Computed values

At the harmonic transition-state theory on r²SCAN+rVV10//rev-vdW-DF2 level, the reaction Ir(MeCp)(cod)* → Ir(cyclo[C(CH2)CHCHCHCH])(cod)* + H* on Ir(111) precovered with 1.2 (MeCp) per nm² (1.61 nm² cell, cod: 1,5-cyclooctadiene) (remark: the same calculation in rev-vdW-DF2 missed its lab check on clean surfaces' barriers; may be too fast, as any rise to the separated fragments isn't counted) shows a log10 of the forward rate constant in s⁻¹ (200 °C) of 4.9, a log10 of the forward rate constant in s⁻¹ (300 °C) of 6.2 and a log10 of the forward rate constant in s⁻¹ (400 °C) of 7.2.
At the r²SCAN on r²SCAN+rVV10 geometries level, a surface W atom (bonded to H and 10 W, and to Si of the adsorbate; level with the adsorbate-free surface's top heavy atom) beside reacted SiHCl3 (split into Cl2HSi (on W) and Cl (on W)) on bare W(110) surface (coverage 0.88 per nm²) (remark: other products may be lower) shows a Bader charge of W (ground state) of 0.11 e and a Bader charge of W (with the core hole, counting its charge) of -0.54 e.
At the ωB97M-V/C-PCM//B3LYP-D4 level, acid attack by H3O⁺ on the H-rich nitride or polysilazane model cluster SiH(NH2)2-NHSiH3 in water with hydrolysis of the Si–N bond (3 further explicit waters, etchant at 1 mol/L, associative path) (remark: this method missed its lab check) shows a Gibbs energy of the fourth intermediate relative to the separated reactants (adduct, 25 °C) of -37.7 kJ/mol, a Gibbs energy of the fifth transition state relative to the separated reactants (3 H transfers, 25 °C) of -8.6 kJ/mol, a Gibbs energy of the fifth intermediate relative to the separated reactants (adduct, 25 °C) of -89.7 kJ/mol, a Gibbs energy of the sixth transition state relative to the separated reactants (Si-N breaks, 25 °C) of -75.7 kJ/mol and a Gibbs energy of the product complex relative to the separated reactants (25 °C) of -114.8 kJ/mol.
At the HSE06 ΔSCF on r²SCAN+rVV10 geometries level, a Cl atom (bonded to Al of the surface) of reacted SiCl4 (split into Cl3Si (on F) and Cl (on Al)) on AlN(0001) with 75% F coverage relative to the top-layer Al sites (coverage 1.00 per nm²) (remark: its lab check passed, but had no case like this; the slab has an unscreened polarization field; the slab's own field lowers the top's lines by roughly 0.55 eV against the substrate's; other products may be lower) shows a core-level Cl 2p3/2 binding energy (from the vacuum level of the adsorbate-free surface, calibrated to one measured line) of 205.65 eV.
At the RPBE//r²SCAN+rVV10 level, the etch step (*Ge)3GeH + HCl(g) → (*Ge)3GeCl + H2(g) (HCl replacing H) on Ge(111), with one H on each top Ge atom (1.25 nm² cell) (remark: not checked against measurements) shows an adsorption energy before reaction (negative if bound) of 0.04 eV, a reaction energy (from the separated reactants to the separated products) of -0.56 eV, a reaction energy (from the separated reactants to the adsorbed products, before desorption) of -0.55 eV and a desorption energy of the gaseous product of 0.00 eV.
At the HSE06-D3(BJ)//r²SCAN+rVV10 level, the reaction O-H* + O-Hf(OH)3* → (O)2Hf(OH)2* + H2O (condensation; following O-H* + HfCl4 → O-HfCl3* + HCl and then O-HfCl3* + H2O → O-HfCl2(OH)* + HCl and then O-HfCl2(OH)* + H2O → O-HfCl(OH)2* + HCl and then O-HfCl(OH)2* + H2O → O-Hf(OH)3* + HCl; the grafted Hf is bonded to two O and one OH of the surface) on hydroxylated (-111) surface of monoclinic HfO2, bearing 2.3 terminal and 2.3 bridging OH groups per square nanometre (1.31 nm² cell) (remark: not checked against measurements) shows an activation barrier of 0.95 eV, a reverse barrier (from the adsorbed products) of 0.16 eV and an overall barrier (largest rise from any state to a later one, desorption included) of 1.93 eV.
According to ωB97X-D3(BJ), the reaction of SiH2Cl2 with SiHCl3 to form SiHCl2SiCl3 and H2 in the gas phase has a reaction entropy at 298 K and 1 bar of -37.7 J/(mol K) and a zero-point contribution to the reaction enthalpy of -15.6 kJ/mol.
According to HSE06, oxygen vacancy in amorphous In–Ga–Zn–O (In:Ga:Zn = 1:3:6) (mean over 12 sites with 1 Ga + 3 Zn around the O site, Fermi level at the conduction band minimum, against ½O2) (remark: a learned potential made the glass; not checked against measurements; some of its traps are shallow in r2SCAN, and may ionise in a larger cell) has a formation energy (charge 0) of 3.76 eV.
At the harmonic transition-state theory on RPBE//rev-vdW-DF2 level, the reaction N2H4* → NH2NH* + H* on Mo(110) precovered with 2.7 CH2CHCH2 per nm² (1.12 nm² cell) shows a log10 of the forward rate constant in s⁻¹ (200 °C) of 8.9, a log10 of the forward rate constant in s⁻¹ (300 °C) of 9.7, a log10 of the forward rate constant in s⁻¹ (400 °C) of 10.2 and a log10 of the backward rate constant in s⁻¹ (300 °C, per site at unit coverages) of -2.1.
At the RPBE-D3//r²SCAN+rVV10 level, H2S adsorbate on Si–H-functionalized α-cristobalite SiO2(101) (Si–H: 4.9 nm⁻²) (coverage 0.61 per nm², intact) (remark: not checked against measurements) shows an adsorption energy (negative if bound) of -0.24 eV.
According to HSE06 on r²SCAN geometries, an H atom (neighbours Zn at 1.59 Å (which has 3 O), In at 1.93 Å (5 O); nearest O at 2.67 and 2.70 Å) at interstitial H (charge -1; as H on metal; nearest metals Zn at 1.6 Å, In at 1.9 Å, Zn at 2.6 Å, Ga at 3.0 Å and In at 3.3 Å) in am-InGaZnO4 (remark: such values missed their lab check, which had only other elements; a learned potential made the glass; usually not the lowest form at this charge) has a quadrupole coupling C_Q of ²H of 0.079 MHz and a field-gradient asymmetry η of 0.18.
According to RPBE at r²SCAN's lattice, H at an interstitial site in anatase titanium dioxide [I41/amd] (charge +1, Cs symmetry) has a bond length H-O (at the defect) of 0.980 Å and a distance H···O (to the nearest acceptor that the defect's H faces) of 2.136 Å.
According to ωB97M-V/SMD//B3LYP-D4, the aqueous oxidation of the Si-Si bond of Si(SiH3)(SnH3)(OH)-SiH3 (a cluster model of SiGeSn) by HO2⁻ (3 further explicit waters, etchant at 1 mol/L, multistep oxidation) (remark: this method missed its lab check) has a Gibbs energy of the reactant complex relative to the separated reactants (25 °C) of -15.7 kJ/mol, a Gibbs energy of the first transition state relative to the separated reactants (Si-O forms, 25 °C) of 26.5 kJ/mol, a Gibbs energy of the intermediate relative to the separated reactants (with the bond whole, 25 °C) of 7.7 kJ/mol, a Gibbs energy of the second transition state relative to the separated reactants (Si-O forms, Si-Si breaks, O-O breaks and 3 H transfers, 25 °C) of 35.5 kJ/mol and a Gibbs energy of the product complex relative to the separated reactants (25 °C) of -529.3 kJ/mol.
At the rev-vdW-DF2 level, the reaction Sc(N(CH3)2)3* → Sc(CH3NCH2)(N(CH3)2)2* + H* on Al/Sc-terminated Al3Sc(111) (remark: this method puts whole depositions too far uphill) shows a reaction energy (each species adsorbed separately) of -0.02 eV.
At the r²SCAN+rVV10 level, the reaction 1/2 Cl2(g) → Cl(surface) on Cl-covered Cu(100) at a coverage of 1.0 Cl atoms/nm², starting from the clean surface (1.01 nm² cell) (remark: this method missed its lab check) shows a mean reaction energy (from zero up to this coverage) of -2.48 eV.
At the rev-vdW-DF2 level, NiHCl/Ni(111) (remark: this method missed its lab check) shows a formation energy (against Ni(s) and HCl(g)) of -0.90 eV.
At the HSE06 on r²SCAN+rVV10 geometries level, polar orthorhombic Hf0.5Zr0.5O2 (space group Pca2_1) with 12.5% of the cations replaced by Al and 12.5% by Nb (stress-free, one quasi-random Hf12Zr12Al4Nb4O64 cell, uniform polarization reversal through the tetragonal structure) (remark: not checked against measurements; the tetragonal structure is distorted; the reversed state isn't stable) shows a barrier to reach the tetragonal phase of 6.4 meV per formula unit.
According to r²SCAN+rVV10//rev-vdW-DF2, (CH3)3CNH2* → (CH3)3CNH* + H* on the Si-terminated tetragonal MoSi2(112) surface (remark: the same calculation in rev-vdW-DF2 missed its lab check) has an activation barrier from the adsorbed reactant of 1.10 eV and an energy of the transition state relative to the gas-phase reactant of -0.41 eV.
According to PBE0-D3(BJ)//ωB97X-D3(BJ), the gas-phase dissociative electron attachment e⁻ + c-C2H4O → C2H3O (SMILES [CH]1CO1) + H⁻ (parent molecule: ethylene oxide) (remark: not checked against measurements) has a thermochemical threshold energy at 0 K of 3.68 eV.
According to rev-vdW-DF2, the sublimation In2(C2H6NO)2(Me)4(s) → In2(C2H6NO)2(Me)4(g) (C2H6NO has SMILES CN(C)[O-]) (molecular crystal, space group P21/c, 2 formula units per primitive cell, hypothetical packing copied from the Ga analogue) (remark: this method missed its lab check on differences between like compounds; the real compound may be bridged, and far less volatile) has a change in zero-point energy on sublimation of -3.6 kJ/mol.
At the transition-state theory on ωB97M-V//r²SCAN+rVV10 level, the reaction N-H* + Hf(OiPr)4 → N-Hf(OiPr)3* + iPrOH (Hf(OiPr)4 = tetraisopropoxohafnium) on non-crystalline Si3N4 with 4.3 surface NH2 and 4.3 surface NH per square nanometer (2.33 nm² cell, gas at 10 Pa) (remark: r2SCAN+rVV10 missed its lab check on sticking probabilities; its edge-sharing tetrahedra may be unusually reactive; one patch of a glass that a learned potential made; the slab has a lower form) shows a log10 of the net rate per site in s⁻¹, ignoring competing reactions (150 °C) of 1.5, a log10 of the net rate per site in s⁻¹, ignoring competing reactions (250 °C) of 3.7, a log10 of the net rate per site in s⁻¹, ignoring competing reactions (350 °C) of 3.6 and a log10 of the net rate per site in s⁻¹, ignoring competing reactions (450 °C) of 2.5.
According to r²SCAN+rVV10, V on Cu(110) in pseudomorphic registry (2 monolayers) has a work function of 3.95 eV, a shortest distance from the first layer to substrate Cu of 2.59 Å, a Bader charge per atom of the first layer of 0.35 e, a magnitude of the top layer's Hirshfeld spin moment per atom of 1.95 μB and a top layer's d-band centre relative to the Fermi level of 0.67 eV.
At the HSE06 level, interstitial Mo in rhombohedral YOF [R-3m] (remark: a lower state may be missing; less sure for a partly filled d or f shell; the carriers may be the host's own; a charge may not be stable; the host's gap may be too narrow; this method missed its lab check) shows a transition level above valence band (+5/+4) of 1.03 eV and a transition level below conduction band (+5/+4) of 5.60 eV.
At the transition-state theory on rev-vdW-DF2//r²SCAN+rVV10 level, the reaction Hf(OtBu)4 → C16H35HfO4* + H* (by C-H scission; Hf(OtBu)4 = tetrakis(tert-butoxo)hafnium) at a full inhibitor layer of acetylacetone (enol) (bound by Hacac → C5H7O2* + ½ H2; 2.5 per nm²) on bare Ru(0001) (1.57 nm² cell, gas at 10 Pa) (remark: not checked against measurements; the inhibitors move aside, over an unknown barrier; with estimated vibrations) shows a log10 of the rate constant of the reaction from the adsorbed state in s⁻¹ (250 °C) of -6.5.
At the rev-vdW-DF2//r²SCAN+rVV10 level, the reaction Si2H6(g) → Si2H5* + H* (dissociative adsorption; Si2H5 goes to the Si atom and H to the As atom) at the two atoms of one dimer (bare Si and bare As) on clean Si(001)-(2×1) surface (2.36 nm² cell) (remark: r2SCAN+rVV10 missed its lab check on barriers; a lower path may exist; its electronic state is in doubt) shows a reverse barrier of 1.55 eV.
At the HSE06 ΔSCF on r²SCAN+rVV10 geometries level, an N atom (bonded to 2 C and W, and to Al of the surface; one of 2 alike) of intact adsorbed W(NtBu)2(NMe2)2 on bare alpha-Al2O3 (0001) (coverage 0.73 per nm²) (remark: not checked against measurements) shows a core-level N 1s binding-energy shift (relative to N bonded to 2 C and W in gaseous W(NtBu)2(NMe2)2) of 0.78 eV.
At the r2SCAN level, Pt2ZrIn [Fm-3m] (r2SCAN structure) (remark: the lattice has imaginary phonons at 295 K in one or more functionals) shows a mean Fermi velocity of 6.91 ×10⁵ m/s.
At the RPBE on r²SCAN+rVV10 geometries level, a shorted capacitor of polar (Pca21) Hf0.5Zr0.5O2 (001) on Ti-ended TiN(111) and under W(110) (8 cation planes thick, ordered alloy, rock-salt TiN and bcc W strained to fit the film, abrupt single-domain model, polarization counted from cubic fluorite, polarized toward the top interface) (remark: not checked against measurements) shows an out-of-plane electric field in the film (negative if it opposes the polarization) of 3.9 MV/cm.
According to PBEsol, the bcc Mo(110) / D022 Al3Ti(112) junction (listed from the bottom up, matched at 12:3 surface cells, strained by up to 0.8%, close-packed rows parallel) (remark: the same calculation in r2SCAN missed its lab check; an idealized interface) has a work of adhesion (between the lower Mo and the upper Al3Ti) of 4.36 J/m².
At the r²SCAN+rVV10 level, Mg-for-Zn substitution at the (11-20) 180° domain wall of wurtzite-structure ZnO (the armchair inversion boundary, charge 0, one defect per 116 Å² of wall) shows a shortest bond of Mg (at its best place at the wall) of 1.94 Å, a Bader charge of Mg (at its best place at the wall) of 1.74 e, a shortest bond of Mg (in its preferred domain) of 1.95 Å and a Bader charge of Mg (in its preferred domain) of 1.74 e.
According to ωB97M-V//ωB97X-D3(BJ), gaseous POBr2⁺ (cation of: dibromooxophosphorus) has a ground-state spin multiplicity of 1.
According to r²SCAN + Landauer transport, the Σ3 (112) symmetric tilt grain boundary about the [1-10] axis in CsCl-type RuAl, with S substituting for Ru (2.29 solute atoms per nm²) (remark: this method missed its lab check on pure metals' clean boundaries; may not be converged) has a specific resistance added to the clean boundary's of 0.589 fΩ m², a specific resistance of 1.24 fΩ m², a mean electron reflection probability of 63.0 % and a Landauer conductance per area of 0.5061 ×10¹⁵ S/m².